rev-vdW-DF2 run on intralayer interstitial O_i in unsupported monolayer BiOCl (remark: the same atoms are lower as another defect; such values missed their lab check) finished: transition level above valence band (+2/0) = 0.17 eV, transition level below conduction band (+2/0) = 2.58 eV, transition level relative to the vacuum level (+2/0) = -7.49 eV
r2SCAN with HSE06 band edges run on InAl₇N₈ (Cm), Ni substituting for In, ordered phase of the alloy (remark: less sure for a partly filled d or f shell; the host's gap may be too narrow; this method missed its lab check) finished: transition level above valence band (+1/0) = 0.68 eV, transition level below conduction band (+1/0) = 3.85 eV, transition level above valence band (0/-1) = 2.71 eV, transition level below conduction band (0/-1) = 1.82 eV
r2SCAN+rVV10 with HSE06 band edges run on h-BN (P63/mmc), As on N's site (remark: may be too deep; the host's gap may be too narrow) finished: transition level above valence band (0/-1) = 4.94 eV, transition level below conduction band (0/-1) = 0.57 eV
G0W0 from r2SCAN + r2SCAN relaxation energies run on Y₃Al₅O₁₂ garnet, interstitial C (remark: a lower state may be missing; the host's gap may be too narrow; not converged with the cell's size; not checked against measurements) finished: transition level above valence band (+2/+1) = 4.11 eV, transition level above valence band (-1/-2) = 5.36 eV
rev-vdW-DF2 run on W_S defect in freestanding single-layer 2H-WS₂ at +4% biaxial strain (remark: such values missed their lab check) finished: transition level above valence band (+1/0) = -0.08 eV, transition level below conduction band (+1/0) = 1.09 eV, transition level relative to the vacuum level (+1/0) = -5.82 eV, transition level above valence band (0/-1) = 1.09 eV, transition level below conduction band (0/-1) = -0.09 eV, transition level relative to the vacuum level (0/-1) = -4.64 eV
r2SCAN+rVV10 run on Zn-doped puckered SnS monolayer, Zn on the Sn sublattice, free-standing (remark: an unsure charge correction; such values missed their lab check) finished: transition level above valence band (+2/0) = -0.20 eV, transition level below conduction band (+2/0) = 2.07 eV, transition level relative to the vacuum level (+2/0) = -5.15 eV
HSE06 run on cassiterite (SnO₂), interstitial Ru (remark: a lower state may be missing; less sure for a partly filled d or f shell; the host's gap may be too narrow; this method missed its lab check) finished: transition level above valence band (+4/+3) = 0.77 eV, transition level below conduction band (+4/+3) = 2.10 eV, transition level above valence band (+3/+2) = 1.74 eV, transition level below conduction band (+3/+2) = 1.13 eV
DD-RSH-CAM run on wurtzite CdSe, interstitial Mo (remark: a lower state may be missing; spin-orbit coupling matters here, and is left out; less sure for a partly filled d or f shell; this method missed its lab check) finished: transition level above valence band (+3/+2) = 0.99 eV, transition level below conduction band (+3/+2) = 1.11 eV, transition level above valence band (+2/+1) = 1.68 eV, transition level below conduction band (+2/+1) = 0.43 eV
r2SCAN run on single La impurity atom in H-free SiOC glass with 9% C, lowest-energy site per supercell, averaged over supercells (remark: not checked against measurements; the glass is a bond-switching model; a charge between them is left out, as it didn't stay on the guest) finished: transition level above valence band (+3/+1) = 1.78 eV
HSE06 run on HfZrO₄ (P2₁), Ge substituting for Zr, ordered phase of the alloy (remark: the carriers may be the host's own; a charge may not be stable; the host's gap may be too narrow) finished: transition level above valence band (+2/0) = 1.00 eV, transition level below conduction band (+2/0) = 4.74 eV
r2SCAN+rVV10+SOC run on Fe on W's site in free-standing monolayer 2H-WSe2 (remark: such values missed their lab check) finished: transition level above valence band (-1/-2) = 1.77 eV, transition level below conduction band (-1/-2) = -0.36 eV, transition level relative to the vacuum level (-1/-2) = -3.32 eV
r2SCAN run on 4H-SiC, complex of the C vacancy and F substituting for C, most stable geometry for each charge state (remark: its two charges lie on unlike sites or axes; not checked against measurements) finished: transition level above valence band (+1/0) = 1.73 eV, pressure coefficient of the transition level's height above the valence band (+1/0) = 5 meV/GPa, pressure coefficient of the transition level's depth below the conduction band (+1/0) = -3 meV/GPa
HSE06 run on beta-Si3N4 (P63/m), Al on Si's site next to interstitial O, in its lowest form at each charge (remark: not checked against measurements) finished: transition level above valence band (0/-1) = 0.71 eV, pressure coefficient of the transition level's height above the valence band (0/-1) = -1 meV/GPa, pressure coefficient of the transition level's depth below the conduction band (0/-1) = 15 meV/GPa
r2SCAN+rVV10 on r2SCAN geometries run on nickel interstitial in amorphous Si₃N₄, lowest-energy site per supercell, averaged over supercells (remark: not checked against measurements; a learned potential made the glass; the guest binds to a flaw of the glass in some cells) finished: transition level above valence band (+2/+1) = 0.54 eV, transition level above valence band (+1/0) = 1.36 eV
r2SCAN run on copper interstitial in amorphous InGaZnO₄, lowest-energy site per supercell, averaged over supercells (remark: not checked against measurements; a learned potential made the glass) finished: transition level above valence band (+2/+1) = 1.09 eV
DD-RSH-CAM run on B₄C (Cm), interstitial H (remark: a lower state may be missing; this method missed its lab check) finished: transition level above valence band (+1/-1) = 2.33 eV, transition level below conduction band (+1/-1) = 1.69 eV